First-principles data

Compound  Space group  Method  Formation enthalpy [eV/atom]
alpha-LiBi  -  SevenNet-l3i5 (machine-learned potential)  -0.4
IrPt  I41/amd  MS-B86bl  0.1